BEEF-vdW predicts that Pb$_{6}$CdSnSe$_{8}$ (P2/m, No. 10) (-1% uniaxial strain along [100]) has an energy relative to the unstrained cell of 0.487 meV/atom and a uniaxial stress, positive in tension of -0.495 GPa.